First-principles data

Co2Ti10N5I3 in P-4m2 by DFT (r2SCAN) -> ρ_calc 4.92 g cm⁻³, formation energy ΔEcp relative to the most competing phases 106 meV per atom, E_coh 5.41 eV atom⁻¹, DOS(EF) 0.39 per eV per atom
LiLuTiO4 in Pnma by DFT (r2SCAN) -> ρ_calc 6.52 g cm⁻³, formation energy ΔEcp relative to the most competing phases 111 meV per atom, E_coh 6.37 eV atom⁻¹
Hg3Zn5Se8 in Pm by DFT (r2SCAN) -> ρ_calc 6.46 g cm⁻³, formation energy ΔEcp relative to the most competing phases 18 meV per atom, E_coh 2.42 eV atom⁻¹
corundum-type Mg4Ta2O9 in P-3c1 by DFT (r2SCAN) -> ρ_calc 6.20 g cm⁻³, formation energy ΔEcp relative to the most competing phases -24 meV per atom, E_coh 6.32 eV atom⁻¹
KAcS2 in P6_3/mmc by r2SCAN+rVV10 -> ρ_calc 4.44 g cm⁻³, formation energy ΔEcp relative to the most competing phases 14 meV per atom, E_coh 4.91 eV atom⁻¹
wurtzite silicon carbide by r2SCAN+rVV10 -> ρ_calc 3.23 g cm⁻³, formation energy ΔEcp relative to the most competing phases -319 meV per atom, E_coh 6.58 eV atom⁻¹ [expt.: density 3.2 g/cm³ (2H wurtzite, single crystal, X-ray density, X-ray diffraction); SiC (phase not stated): cohesive energy 1230 kJ/mol]
cubic antiperovskite Sr3SbN by r2SCAN+rVV10 -> ρ_calc 4.81 g cm⁻³, formation energy ΔEcp relative to the most competing phases -105 meV per atom, E_coh 3.85 eV atom⁻¹
Sc3ZrN4 in Pm-3m by DFT (r2SCAN) -> ρ_calc 5.07 g cm⁻³, formation energy ΔEcp relative to the most competing phases -3 meV per atom, DOS(EF) 0.13 per eV per atom
LiGa2Al in P4/mmm by DFT (r2SCAN) -> ρ_calc 4.58 g cm⁻³, formation energy ΔEcp relative to the most competing phases 73 meV per atom, E_coh 2.86 eV atom⁻¹, DOS(EF) 0.28 per eV per atom
gold monosulfide in Cccm by DFT (r2SCAN) -> ρ_calc 6.47 g cm⁻³, formation energy ΔEcp relative to the most competing phases 51 meV per atom, E_coh 3.26 eV atom⁻¹
In2Se3 in P-3m1 by r2SCAN+rVV10 -> ρ_calc 5.99 g cm⁻³, formation energy ΔEcp relative to the most competing phases 20 meV per atom, E_coh 3.33 eV atom⁻¹ [expt.: In2Se3 (phase not stated): density 5.67 g/cm³ (300 K), cohesive energy 3.05 eV per atom (heats of formation)]
TlBiTi2O6 in R3m by DFT (r2SCAN) -> ρ_calc 7.73 g cm⁻³, formation energy ΔEcp relative to the most competing phases 93 meV per atom, E_coh 5.43 eV atom⁻¹
Na2CdGeSe4 in I-4 by r2SCAN+rVV10 -> ρ_calc 4.10 g cm⁻³, formation energy ΔEcp relative to the most competing phases 27 meV per atom, E_coh 3.13 eV atom⁻¹
Li2Hf3N4 in R-3m by DFT (r2SCAN) -> ρ_calc 10.51 g cm⁻³, formation energy ΔEcp relative to the most competing phases 38 meV per atom, E_coh 6.19 eV atom⁻¹, DOS(EF) 0.19 per eV per atom
Pb4S7 in C2 by optB86b-vdW -> ρ_calc 6.17 g cm⁻³, formation energy ΔEcp relative to the most competing phases 31 meV per atom
Ca2CdBi2 in Pm, no spin by r2SCAN+rVV10 -> ρ_calc 6.61 g cm⁻³, E_coh 2.96 eV atom⁻¹
Nb2RhC in R-3m by DFT (PBEsol) -> ρ_calc 9.14 g cm⁻³, formation energy ΔEcp relative to the most competing phases 112 meV per atom, DOS(EF) 0.67 per eV per atom
Hg3In6P5S4 in I-4m2 by DFT (PBEsol) -> ρ_calc 5.63 g cm⁻³, formation energy ΔEcp relative to the most competing phases 84 meV per atom, DOS(EF) 0.18 per eV per atom
GdMnNi2Sb2 in I-42d by DFT (r2SCAN) -> ρ_calc 8.05 g cm⁻³, formation energy ΔEcp relative to the most competing phases 103 meV per atom, E_coh 4.17 eV atom⁻¹, DOS(EF) 0.29 per eV per atom
molybdenum trioxide in R3c by r2SCAN+U -> ρ_calc 4.45 g cm⁻³, formation energy ΔEcp relative to the most competing phases 14 meV per atom [expt.: MoO3 (molybdite, orthorhombic, Pnma): density 4.692 g/cm³ (294 K)]
AgGaAl2Sb2Te2 in P-4m2 by r2SCAN+rVV10 -> ρ_calc 5.12 g cm⁻³, formation energy ΔEcp relative to the most competing phases 18 meV per atom, E_coh 3.33 eV atom⁻¹
In3SnSe4 in Pm-3m by DFT (r2SCAN) -> ρ_calc 6.29 g cm⁻³, formation energy ΔEcp relative to the most competing phases 121 meV per atom, E_coh 3.07 eV atom⁻¹, DOS(EF) 0.47 per eV per atom
Pd5Au2O8 in P2_1/c by DFT (r2SCAN) -> ρ_calc 8.80 g cm⁻³, formation energy ΔEcp relative to the most competing phases 42 meV per atom, E_coh 3.73 eV atom⁻¹
Sb2OTe2 in R-3m by r2SCAN+D4 -> ρ_calc 6.48 g cm⁻³